Computed values

OH-covered bixbyite In₂O₃(111), bridging OH site density 3.4 per nm², reaction O-ZnCl* + H2O → O-Zn(OH)* + HCl (co-reactant's ligand exchange; following O-H* + ZnCl2 → O-ZnCl* + HCl; the grafted Zn is bonded to one O and one OH of the surface), 1.78 nm² cell by r2SCAN+rVV10 (remark: not checked against measurements) => ΔE_ads before reaction (negative if bound) -1.35 eV, reaction energy after desorption of the gaseous product, relative to the separated reactants 1.22 eV, energy of reaction from isolated reactants to isolated products, at the best site identified 1.06 eV
adsorbate-free AlN(101̄0), reaction N2H4(g) → NH2* + NH2* (dissociative adsorption; NH2 goes to the Al atom and NH2 to the N atom) at two top atoms that face each other across a trough (bare Al and bare N), 1.23 nm² cell by rev-vdW-DF2//r2SCAN+rVV10 (remark: not checked against measurements) => pre-reaction adsorption energy (negative = energetically favorable) -2.62 eV, reaction energy relative to the separated reactants -2.20 eV